Within TASK, an O vacancy near the interface of the (001) face of monoclinic HfO2 on amorphous SiO2 (site 1.5 Å inside monoclinic HfO2, counted from interface 1, coordinated to 3 Hf) (remark: one site in one model; the same calculation in HSE06 missed its lab check) is found to have an effective correlation energy U (charge +1) of 0.68 eV, an effective correlation energy U (charge 0) of 1.26 eV and an effective correlation energy U (charge -1) of 0.71 eV.
an O vacancy near the interface of amorphous Al2O3 on β-Ga2O3(-201) (0.8 Å into the β-Ga2O3 from interface 2, at a site bonded to 3 Ga) was studied in TASK (remark: one site in one model; includes a wider rearrangement of the stack; the same calculation in HSE06 missed its lab check), where its effective correlation energy U (charge +1) equals -0.63 eV.
Within TASK, an O vacancy near the interface of HfO2/SiO2 on Si(001) (0.2 Å into the Si from interface 4, the lower (001) face of Si against SiO2, at a site bonded to 2 Si) (remark: one site in one model; the same calculation in HSE06 missed its lab check) is found to have an effective correlation energy U (charge -1) of -1.32 eV.
interstitial hydrogen near the interface between amorphous SiO2 and the underlying amorphous InGaZnO4 (d = 0.9 Å from interface 1 into a-InGaZnO4, bonding: 1 O (q = +1), 2 Ga (q = -1)) was studied in TASK (remark: one site in one model; the same calculation in HSE06 missed its lab check), where its effective correlation energy U (charge 0) equals -4.06 eV.
interstitial O in amorphous In-Ga-Zn oxide (In:Ga:Zn = 4:1:1) (at a site where it rests at charge 0 as a peroxide ion, with O bonded to In at 2.15 Å, In at 2.37 Å, and O bonded to In at 2.15 Å, In at 2.28 Å, In at 2.38 Å) was studied in r2SCAN meta-GGA (remark: a learned potential made the glass; not checked against measurements, and a related check on crystals missed; a single hole may be bound too weakly; one site in one model), where its effective correlation energy U equals -0.58 eV.
interstitial hydrogen near the interfaces of SiO2 on the polar basal faces of 4H-SiC (7.0 Å into the 4H-SiC from interface 2, the C face, (000-1), of 4H-SiC against SiO2, bonded to 1 C + 1 Si at charge +1, bonded to 4 Si at charge -1) was studied in TASK (remark: one site in one model; the same calculation in HSE06 missed its lab check), where its effective correlation energy U (charge 0) equals -1.58 eV.
nitrogen incorporated in place of oxygen in an amorphous oxide of In, Ga and Zn in the atomic ratio 2:1:2 (oxygen position formerly bound to one zinc (2.01 Å) and three indium atoms (2.08, 2.19, 2.24 Å)) was studied in DD-PBE0 (remark: a learned potential made the glass; not checked against measurements, and a related check on crystals missed; a single hole may be bound too weakly; one site in one model), where its effective correlation energy U equals -0.79 eV.
an interstitially incorporated O2 molecule in amorphous InGaZnO4 prepared by melt quenching at 270 K/ps (void-adjacent site where it sits as triplet O2 in charge state 0, neither O bonded to a metal) was studied in r2SCAN meta-GGA (remark: a learned potential made the glass; not checked against measurements, and a related check on crystals missed; one site in one model; includes a lasting rearrangement of the glass), where its effective correlation energy U equals -0.11 eV.
Within r2SCAN meta-GGA, interstitial O2 in amorphous In-Ga-O (In:Ga = 2:1) (void-adjacent site where it sits as triplet O2 in charge state 0, neither O bonded to a metal) (remark: a learned potential made the glass; not checked against measurements, and a related check on crystals missed; one site in one model; in a larger cell the conduction band may take its electrons) is found to have an effective correlation energy U of 0.60 eV.
a Si dangling bond (backed by two Si and one Ge) near the interface of SiO2 on Si0.75Ge0.25(110) strained to Si (0.9 Å into the Si0.75Ge0.25 from interface 2) was studied in HSE06 hybrid DFT (remark: one site in one model; this method failed its lab check on Si and SiC), where its effective correlation energy U (charge 0) equals 0.93 eV.
Within HSE06 hybrid DFT, O at an interstitial site in amorphous In-Ga oxide (In:Ga = 1:2 at. ratio) (site that forms a peroxide in charge state 0, with one O bonded to Ga at 1.97 and 1.99 Å and the other to Ga at 2.13 Å and In at 2.23 Å) (remark: a learned potential made the glass; not checked against measurements, and a related check on crystals missed; a single hole may be bound too weakly; one site in one model) is found to have an effective correlation energy U of -1.03 eV.
an O vacancy near the interface of amorphous Al2O3 on amorphous In3GaZn2O8 (2.3 Å into the amorphous In3GaZn2O8 from interface 1, at a site bonded to 2 Ga + 1 Zn) was studied in HSE06 hybrid DFT (remark: one site in one model; includes a wider rearrangement of the stack; not converged with the cell's size; a lower structure may be missing; this method missed its lab check), where its effective correlation energy U (charge +1) equals -1.51 eV.
an intact O2 molecule in the interstitial space of amorphous In–Ga–Zn oxide (In/Ga/Zn = 2/3/1) (located by a void, where at net charge 0 it sits as triplet molecular O2, one end forming a 2.56 Å In–O bond and the other O free of metal bonds) was studied in DD-PBE0 (remark: a learned potential made the glass; not checked against measurements, and a related check on crystals missed; one site in one model), where its effective correlation energy U equals -0.21 eV.
Within HISS, an N dangling bond (backed by two Si) near the interface of SiO2 on Si3N4 (6.0 Å into the amorphous Si3N4 from interface 2) (remark: one site in one model; the same calculation in HSE06 missed its lab check) is found to have an effective correlation energy U (charge 0) of 1.40 eV.
Within TASK, an O dangling bond backed by a single Hf near the interface of amorphous HfO2 deposited on monolayer MoS2 (at a depth of 2.0 Å in amorphous HfO2 from interface 1) (remark: one site in one model; the same calculation in HSE06 missed its lab check) is found to have an effective correlation energy U (charge 0) of 0.22 eV.
Within HSE06 (relaxed in HSE06), N on O's site in amorphous In-Ga-Zn oxide (In:Ga:Zn = 1:1:2) (at an O site originally bonded to Zn at 1.92 Å, Zn at 1.95 Å, In at 2.11 Å) (remark: a learned potential made the glass; not checked against measurements, and a related check on crystals missed; one site in one model; includes a lasting rearrangement of the glass) is found to have an effective correlation energy U of -0.59 eV.
Within HSE06 (relaxed in HSE06), an interstitial O2 molecule in amorphous In-Ga-Zn oxide (In:Ga:Zn = 3:2:1) (at a site beside a void where it rests at charge 0 as a triplet O2 molecule, with O bonded to Zn at 2.36 Å, and O bonded to no metal) (remark: a learned potential made the glass; not checked against measurements, and a related check on crystals missed; one site in one model) is found to have an effective correlation energy U of 0.05 eV.
Within HSE06 (relaxed in HSE06), substitutional N on the O site in amorphous In-Ga-O (In:Ga = 1:5) (at an O site with original bond lengths of 1.87 and 1.89 Å (Ga–O) and 2.13 Å (In–O)) (remark: a learned potential made the glass; not checked against measurements, and a related check on crystals missed; one site in one model) is found to have an effective correlation energy U of -0.26 eV.
Within DD-PBE0, O at an interstitial site in amorphous Ga-Zn oxide (Ga:Zn = 2:1 at. ratio) (peroxide when q = 0, with d(O–Ga) = 2.04, 2.21 Å for one O, d(O–Zn) = 1.94 Å and d(O–Ga) = 2.03 Å for the other) (remark: a learned potential made the glass; not checked against measurements, and a related check on crystals missed; a single hole may be bound too weakly; one site in one model) is found to have an effective correlation energy U of -0.48 eV.
Within HSE06 hybrid DFT, near-interfacial oxygen vacancy in the Al2O3/GaN(0001) system (3.2 Å from the N-face GaN (000-1) interface (interface 2) into the amorphous Al2O3, bonded to 3 Al) (remark: one site in one model; includes a wider rearrangement of the stack; not converged with the cell's size; a lower structure may be missing; this method missed its lab check) is found to have an effective correlation energy U (charge +1) of 0.35 eV.
a peroxide defect formed by hole self-trapping (charge state +2) in amorphous In-Ga-Zn-O (In:Ga:Zn = 10:1:1) (localized within a few Å of a VBM O site, initially with d(O–Zn) = 2.08 Å and d(O–In) = 2.10, 2.11, 2.21 Å) was studied in HSE06 (relaxed in HSE06) (remark: a learned potential made the glass; not checked against measurements, and a related check on crystals missed; one site in one model), where its effective correlation energy U equals -1.00 eV.
Within HISS, substitutional N on the O site in amorphous Ga-Zn-O (Ga:Zn = 5:1) (O site, d(Ga–O) = 1.85, 1.85, 1.89 Å in the defect-free cell) (remark: a learned potential made the glass; not checked against measurements, and a related check on crystals missed; a single hole may be bound too weakly; one site in one model) is found to have an effective correlation energy U of -0.99 eV.
substitutional N on the O site in amorphous In-Ga-O (In:Ga = 3:1) (O site, d(O–In) = 2.15, 2.16, 2.17, 2.21 Å in the pristine structure) was studied in DD-PBE0 (remark: a learned potential made the glass; not checked against measurements, and a related check on crystals missed; a single hole may be bound too weakly; one site in one model; includes a lasting rearrangement of the glass), where its effective correlation energy U equals -0.29 eV.
a Ge vacancy close to the interface of a Si0.5Ge0.5 epilayer pseudomorphically strained to Si(001) (2.1 Å from interface 1 on the Si0.5Ge0.5 side, at a site with 2 Ge and 2 Si nearest neighbours) was studied in TASK (remark: one site in one model; the same calculation in HSE06 missed its lab check), where its effective correlation energy U (charge -1) equals 0.12 eV.